{"compound": "HCOO* dissociation to CO2* + H* at the (10-15) surface of ruthenium", "method": "r2SCAN+rVV10//rev-vdW-DF2", "remark": "the same calculation in rev-vdW-DF2 missed its lab check", "Ea from the adsorbed reactant [eV]": 1.04}